First-principles data

Si2SO3 in C2 by r²SCAN → shear modulus (VRH average) 31.73 GPa, Hill-averaged Young's modulus 71.56 GPa, alloy formation enthalpy from the I-42d parent compounds SiS2 and SiO2 60.69 meV/atom, ν_VRH 0.128, longitudinal wave velocity of the polycrystalline aggregate 5.722 km s⁻¹, isotropic aggregate VS 3.738 km s⁻¹
Pd8InGa2 in Immm by PET-OMAD-S (machine-learned potential) → shear modulus (VRH average) 50.45 GPa, Hill-averaged Young's modulus 136.8 GPa, ν_VRH 0.356, longitudinal wave velocity of the polycrystalline aggregate 4.541 km s⁻¹, isotropic aggregate VS 2.146 km s⁻¹, Debye temperature from elastic wave velocities 290.0 K